Computed values

## Y₂CuAgSe₄ (space group Cm)
DFT-HSE06 results
remark: doubtful: it includes the strain energy of another functional's geometry
ΔE_mix vs. C2/m YCuSe₂ and C2/m YAgSe₂: 19.14 meV per atom